Calculated properties

compound, space group, system, method, remark, substitution energy E_sub [eV]
Pd, -, "Au substitutional, 1 out of 27", DFT (PBEsol), -, -0.15
ZrWS2Te2, P-6m2, "Sb on the Te site, 1 out of 8", rVV10, -, 1.11
GeSe, -, "Sb on the Se site in a sheet, at an equibiaxial in-plane strain of -1%, 1 of every 16 replaced", DFT (PBE), -, 1.77
Ga3NP2, P3m1, "O on the N site, 1 out of 4", SevenNet-l3i5+D3(BJ) (machine-learned potential), -, -2.27
GeSi3O8, P-4, "Sb on the Si site (site 2 of 2), 1 out of 6", DFT (PBEsol), doubtful, 6.39
PdPtSi, F-43m, "As on the Si site, 1 out of 8", PET-OMat-S (machine-learned potential), -, 1.55
Mo2Se3Te, P3m1, "As on the Se site (site 1 of 3), (0001)-oriented, in-plane biaxial strain of -3%, 1 of 12 sites doped", DFT-LDA, doubtful: it includes the strain energy of another functional's geometry, 1.43
wurtzite-stannite CdCu2GeS4, -, "Te on the S site (site 2 of 3), 1 out of 16", PET-OMat-S (machine-learned potential), -, 0.85
TeS3, Im-3m, "Se on the Te site, 1 out of 8", rSCAN, doubtful: it includes the strain energy of another functional's geometry, -0.08
SnSi3, P3m1, "Al on the Sn site, 1 out of 9", r2SCAN+rVV10, doubtful: it includes the strain energy of another functional's geometry, -0.22
In2AgNa3, Fd-3m, "Cd on the Ag site, 1 out of 4", DFT (r2SCAN), -, 0.00
SnMoSi, P3_212, "Al on the Sn site, 1 out of 9", rev-vdW-DF2, doubtful: it includes the strain energy of another functional's geometry, -1.81